Calculated properties

Q: What does LDA give for zirconium titanate [P2₁]?
A: The volume is 10.3 Å³/atom.

Q: What does PET-MAD-S 1.6 (machine-learned potential) give for CsRbAgSbI₆ [P4mm] (remark: doubtful: the cell and its end members may not have kept one structure)?
A: The energy of mixing from Cs2AgSbI6 and Rb2AgSbI6 in the P4/mmm structure is -1.477 meV/atom.

Q: What does r²SCAN give for the (010) surface of VMo2GeSi5 [Cm] (9.0 Å film)?
A: The net magnetic moment is 0.09 μB/atom.

Task: estimate the LDA result for GaBAs₂(112̄0) surface [R3m] (5.5 Å thick layer) (remark: doubtful: it includes the strain energy of another functional's geometry).
Answer: surface energy 0.85 J/m2

Task: estimate the PBE result for In substituting for Ge in GeSi3 [R-3] (1 in 8).
Answer: substitution energy 0.44 eV

Q: What does PBEsol+D3(BJ) give for a neutral vacancy on the tin sublattice in SnSiO₄ [P4̄2₁m] (supercell size: 24 atoms, reference: pure elements) (remark: doubtful: it includes the strain energy of another functional's geometry)?
A: The formation energy is 10.88 eV.

Task: estimate the HSE06@PBE result for zircon-type hafnium orthosilicate(110) surface (9.4 Å thick layer).
Answer: electron affinity 2.97 eV

Q: What does PBE give for TaNbN₂ [P6̄m2]?
A: The density of states within about 0.2 eV of the Fermi level is 0.185 states/eV per atom and the mean Fermi velocity is 4.586 10⁵ m/s.

Q: What does r²SCAN+D3(BJ) give for bismuth substituting for tellurium in 1T-zirconium ditelluride [P3̄m1] (substitution level 1/18)?
A: The substitution energy is 1.69 eV.

Q: What does PET-OMat-S (machine-learned potential) give for GeWO₅ [Pmma]?
A: The volume is 13.0 Å³/atom.

Q: What does PBEsol give for a sheet of SnSSe (remark: doubtful)?
A: The ionization energy is 6.34 eV.

Q: What does PBEsol give for TaReSi₄ [P1̄]?
A: The density of states within about 0.4 eV of the Fermi level is 0.217 states/eV per atom.

Task: estimate the PBEsol result for the (110) surface of β-HgS [F-43m] (6.2 Å film).
Answer: surface energy 0.27 J/m2

Task: estimate the PBE result for tantalum substituting for tin in SnSi₂Ge₃ [P3m1] (substitution level 1/4).
Answer: density of states within about 0.4 eV of the Fermi level 0.184 states/eV per atom

Task: estimate the PBE result for CdZnSeTe(112̄0) surface [P3m1] (6.5 Å thick layer).
Answer: ionization energy 5.58 eV

Task: estimate the r²SCAN result for the (110) surface of Mg3Zn2O5 [I4/mmm] (6.4 Å film).
Answer: electron affinity 2.62 eV

Task: estimate the PET-OMat-S (machine-learned potential) result for neutral carbon on the silicon site in Si₄Ge₃C [P4̄3m] (supercell size: 64 atoms, reference: pure elements).
Answer: formation energy 2.31 eV

Task: estimate the LDA result for a neutral As-on-Sb antisite in In3AsSb2 [Cm] (under +2.25% of biaxial strain in the (001) plane, 30-atom cell, from the pure elements) (remark: doubtful: it includes the strain energy of another functional's geometry).
Answer: formation energy -0.08 eV

Task: estimate the PBE result for cadmium pyrophosphate [C2/m].
Answer: mean electron effective mass 0.40 m_e

Q: What does WC give for Si substituting for Sb in a sheet of BiSbTe3 (under +0.8% of biaxial strain in its plane, 25% Si)?
A: The work function is 4.93 eV.

Task: estimate the PBEsol result for a sheet of HfSnPt2S8.
Answer: ionization energy 6.24 eV

Q: What does PET-OMAD-S (machine-learned potential) give for LaBi₂GaBr₃ [P4/mmm]?
A: The volume is 32.4 Å³/atom.

Task: estimate the PBE+D3(BJ) result for InBiSbAsSeTe₅ [Pm].
Answer: formation energy -0.17 eV/atom

Measurements on bulk CuGaSe2 (chalcopyrite, I-42d) find a band gap of 1.67 eV (direct).
Task: estimate the LDA result for chalcopyrite copper gallium selenide(110) surface [I4̄2d] (4.0 Å thick layer).
Answer: calculated smallest direct gap 1.759 eV